{"formula": "MoReTe₄", "case": "2D sheet", "xc": "DFT (PBE)", "remark": "doubtful", "heat of formation [eV/atom]": -0.02}
{"formula": "rhombohedral GaB₄As₅", "sg": "R3m", "xc": "DFT (PBE)", "remark": "doubtful: it includes the strain energy of another functional's geometry", "heat of formation [eV/atom]": 0.07}
{"formula": "Re2N", "sg": "P63/mmc", "xc": "RPBE", "remark": "doubtful: it includes the strain energy of another functional's geometry", "heat of formation [eV/atom]": 0.02, "measured": "Re2N (phase not stated): formation enthalpy 1 kcal/mol (298 K)"}
{"formula": "trigonal EuCu₂GeS₄", "sg": "P3₁21", "xc": "PBE+U", "heat of formation [eV/atom]": -1.04}
{"formula": "trigonal ordered MoReS₃.₅Se₀.₅", "sg": "P3m1", "xc": "DFT-LDA", "remark": "doubtful: it includes the strain energy of another functional's geometry", "heat of formation [eV/atom]": -0.88}
{"formula": "rhombohedral GeSb₂S₄", "sg": "R3m", "xc": "LAK", "remark": "doubtful: it includes the strain energy of another functional's geometry", "heat of formation [eV/atom]": -0.16}
{"formula": "hexagonal Ag₇Mg", "sg": "P6̄m2", "xc": "DFT (PBE)", "heat of formation [eV/atom]": -0.08}
{"formula": "cubic BaSb₂", "sg": "Pa3̄", "xc": "PBE+D3", "remark": "doubtful: it includes the strain energy of another functional's geometry", "heat of formation [eV/atom]": -0.27}
{"formula": "orthorhombic CoNiGeSi", "sg": "Pmn2₁", "xc": "DFT (PBE)", "remark": "doubtful: it includes the strain energy of another functional's geometry", "heat of formation [eV/atom]": -0.32}
{"formula": "Ga4SeS3", "sg": "P3m1", "xc": "PBEsol+D3(BJ)", "remark": "doubtful: it includes the strain energy of another functional's geometry", "heat of formation [eV/atom]": -0.67}
{"formula": "orthorhombic Fe₂Pt₂PdNi₃", "sg": "Pmm2", "xc": "vdW-DF-cx", "remark": "doubtful: it includes the strain energy of another functional's geometry", "heat of formation [eV/atom]": -0.11}
{"formula": "orthorhombic BaZrPb₂O₇", "sg": "Imma", "xc": "SevenNet-l3i5+D3(BJ) (machine-learned potential)", "heat of formation [eV/atom]": -1.89}
{"formula": "Ti3Sb", "sg": "Pm-3n", "xc": "DFT (PBEsol)", "remark": "doubtful: it includes the strain energy of another functional's geometry", "heat of formation [eV/atom]": -0.43}
{"formula": "NbSiC2", "sg": "P3m1", "xc": "RPBE", "remark": "doubtful: it includes the strain energy of another functional's geometry", "heat of formation [eV/atom]": 0.03}
{"formula": "monoclinic Na₅MnO₅", "sg": "C2/c", "case": "ferromagnetic", "xc": "DFT (PBE)", "remark": "doubtful: it includes the strain energy of another functional's geometry", "heat of formation [eV/atom]": -1.50}
{"formula": "tetragonal Na₂CoPb₂", "sg": "I4₁/amd", "xc": "DFT (PBE)", "heat of formation [eV/atom]": 0.14}